First-principles data

1. Cr2TaW (#225), neutral missing Cr atom, 32-atom cell: r²SCAN density of electronic states g(E) within roughly 0.4 eV on either side of the Fermi level 0.701 states/eV per atom
2. Sr2AgGa (Amm2), (010) surface, 9.1 Å film: GGA-PBEsol (remark: doubtful) density of electronic states g(E) within roughly 0.2 eV on either side of the Fermi level 0.855 states/eV per atom
3. AlCoMn2Sc2 (#12): PET-OMat-S (machine-learned potential) mean atomic volume 14.8 Å³ per atom
4. NiAs-type IrSn (P63/mmc): LDA density of electronic states g(E) within roughly 0.4 eV on either side of the Fermi level 0.440 states/eV per atom
5. Cr8B3C (P422): GGA-PBEsol density of electronic states g(E) within roughly 0.4 eV on either side of the Fermi level 0.837 states/eV per atom, energy of mixing ΔE_mix (reference states: Cr2B and Cr2C, both in space group I4/mcm) -3.596 meV per atom
6. MgSe2Te2Zn3 (#156), Fe-on-Zn substitution (next to 1 Se and 3 Te), 1 in 12: r²SCAN total magnetization of the cell 4 μB, largest atomic spin magnetic moment 3.400 μB
7. ordered ZnSe0.75Te0.25 (#25): r2SCAN+D3(BJ) calculated maximum gap around the Fermi energy 1.603 eV, calculated HOMO-LUMO energy gap ΔE_HL 1.603 eV
8. InAl4As2Sb3 (Cm), (010) surface, 8.5 Å film: GGA-PBEsol electron affinity χ 4.19 eV